Calculated properties

Compound & Symmetry & Functional & Result \\
\hline
CaIr3P2 & C2/m & DFT-r2SCAN & DOS(EF) 0.30 per eV per atom \\
Sc2CoSi3 & Cm & DFT-r2SCAN & shear modulus 67.7 GPa; E-modulus 171 GPa; transverse contraction ratio 0.26; volumetric mass density 4.23 g/cm^3; B 118 GPa; universal anisotropic index 0.40 \\